Calculated properties

PBEsol predicts that Co2IrTi3 (space group P4/mmm, no. 123) has a second-order elastic constant C13 of 183.1 GPa, a second-order elastic constant C33 of 259.6 GPa, a second-order elastic constant C44 of 71.39 GPa, a largest single-site spin moment (m_max) of 0.712 μ_B, a Poisson's ratio (Voigt–Reuss–Hill average) of 0.362 and a longitudinal sound speed in the polycrystalline material of 5.453 km/s.

r²SCAN gives the (101) Ni4Sn2Sr surface (space group I4/mcm, no. 140) (film 13.7 angstroms in thickness) an average nearest-neighbor distance ⟨d_NN⟩ of 2.547 Å, a vertical distance between the film's topmost and bottommost nuclei of 12.75 Å and a shortest interatomic distance of 2.299 Å.

LDA gives a neutral N interstitial in Ru2PtAl3 (space group Cmmm) (24-atom cell) a D(E) averaged from about 0.4 eV below to about 0.4 eV above E_F of 0.172 states/eV per atom.

PBEsol gives the (101) surface of Th2Ge (space group I4/mcm) (4.6 Å film) a specific surface energy of 1.42 J/m^2.

MACE-MPA-0 (machine-learned potential) gives AuCoIn (space group P3m1, no. 156) a formation enthalpy of 0.14 eV/atom.

r²SCAN predicts that Ta4B3Sn (space group P63/mmc) has a D(E) averaged from about 0.4 eV below to about 0.4 eV above E_F of 0.238 states/eV per atom.

HSE06 gives Bi2Rh2Y (space group Pmmn, no. 59) a D(E) averaged from about 0.4 eV below to about 0.4 eV above E_F of 0.445 states/eV per atom.

LAK predicts that Ag2MgSnTe4 (space group I-42m, no. 121) (remark: doubtful: it includes the strain energy of another functional's geometry) has a formation enthalpy of -0.38 eV/atom.

PBEsol gives Rb4CdZnSn2 (space group C2/m) an isotropic shear modulus μ (Hill approximation) of 6.72 GPa, a Young's modulus (Voigt–Reuss–Hill average) of 17.32 GPa and a Poisson's ratio (Voigt–Reuss–Hill average) of 0.289.

HISS predicts that a neutral Ta self-interstitial (Ta_{i}) in MoNb2P5Ta2 (space group P-6m2, no. 187) (periodic cell with 30 atoms) has a D(E) averaged from about 0.4 eV below to about 0.4 eV above E_F of 0.271 states/eV per atom.

DD-RSH-CAM predicts that chalcopyrite GeMgP2 has a computed largest spacing between adjacent energy levels near the Fermi level of 2.197 eV and a computed E_gap (HOMO-LUMO) of 2.197 eV. As measured, GeMgP2 (sphalerite, F-43m) has a band gap of 2.0 eV.

PBEsol predicts that Ge2O6Zr (space group P-31m, no. 162) (remark: without LO-TO splitting) has a highest-frequency Γ mode without LO–TO splitting of 744 1/cm.

PBEsol predicts that Bi2KO4Rb (space group C2, no. 5) (remark: without LO-TO splitting) has a highest-frequency Γ mode without LO–TO splitting of 524 1/cm.

LDA (VWN) gives Co3NiPd (space group Cmcm, no. 63) a D(E) averaged from about 0.2 eV below to about 0.2 eV above E_F of 0.916 states/eV per atom, a spin polarisation in the vicinity of the Fermi level of -65.04 % and a largest single-site spin moment (m_max) of 1.766 μ_B.

r²SCAN gives FeTaZr2 (space group P4mm, no. 99) a cell volume per atom of 18.6 A^3/atom.

PBEsol gives PdAg3 (space group P63/mmc) a computed energy band gap of 0.00 eV.

vdW-DF-C09 gives C substituting for Si (CSi) in 1T-SiTe2 (space group P-3m1, no. 164) (site fraction 1/9) (remark: doubtful: it includes the strain energy of another functional's geometry) a substitution energy E_sub of 3.83 eV.

HSEsol gives the (001) CaPtSi surface (space group P2_13, no. 198) (film 6.3 angstroms in thickness) (remark: doubtful: it includes the strain energy of another functional's geometry) a specific surface energy of 1.44 J/m^2.

PBEsol gives Cu2MoO5 (space group C2/m, no. 12) (remark: doubtful) a cell volume per atom of 13.2 A^3/atom.

vdW-DF predicts that BaGa9Ir2 (space group P6/mmm, no. 191) has a D(E) averaged from about 0.4 eV below to about 0.4 eV above E_F of 0.213 states/eV per atom.

PBEsol gives Zr substituting for Y in LaYRu2Si2 (space group P4mm) (1 in 4) a substitution energy E_sub of 0.45 eV.

HSE06 predicts that the (10-11) AlB2-type B2Ti surface (space group P6/mmm, no. 191) (film 10.1 angstroms in thickness) has a workfunction of 4.55 eV. When B2Ti (P6/mmm) is measured, the work function is 3.88 eV (thermionic constant term, thermionic emission).

PBEsol gives Au substituting for Pd (site 1 of 2) in MgPd2Cu (space group I4/mmm) (1 in 16) a D(E) averaged from about 0.4 eV below to about 0.4 eV above E_F of 0.259 states/eV per atom.

PBEsol gives BaSrNiPtPb6 (space group Amm2) a cell volume per atom of 27.9 A^3/atom.